Simulation summary

Mg3Zn2Sn [P4/mmm] was studied in HSE, where its volume equals 20.0 Å³ per atom.